ordered InSb0.25P0.75 in P-43m, No. 215, N-on-P substitution (N_P), on 1 of 12 sublattice sites; PET-OMat-S (machine-learned potential); energy of substitution: 1.41 eV
O3RuSr in Imma, No. 74, N-on-O substitution (N_O) (5-fold site), on 1 of 18 sublattice sites; WC (remark: doubtful: it includes the strain energy of another functional's geometry); energy of substitution: 2.02 eV